| Formula | Space group | System | Method | Result |
|---|---|---|---|---|
| Ba2ScO4 (100) surface | I4/mmm, #139 | 8.3 Å thick film | DFT (r2SCAN) | mean distance to the nearest neighbour 2.242 Å; distance between the film's outermost nuclei 6.572 Å; shortest distance between two atoms 2.004 Å |
| W3SeS5 | Cm | - | r²SCAN+D3(BJ) | shear modulus (Hill average) 41.75 GPa; Young's modulus (Hill average) 101.8 GPa; energy of mixing from WS2 and WSe2 in the R3m structure 0.913 meV/atom; Poisson's ratio (Hill average) 0.219 |